Crystal  Case  Theory  Atoms-in-molecules (AIM) charge on N in the ground state [e]  QTAIM charge of N in the presence of the core hole, including the hole's charge [e]  Change in adsorbate Bader electron population from the ground state to the core-hole state (overestimates electron transfer)  Initial-state N 1s CLS range over like atoms (max − min) [eV]
(101) facet of SiO₂ in the α-cristobalite phase capped with 4.9 F per nm²  N atom (bonded to 2 C and Sn; one of 3 alike) of intact adsorbed Sn(NMe2)4, coverage 0.61 per nm²  r²SCAN on r²SCAN+rVV10 geometries  -1.25  -1.17  0.06  0.22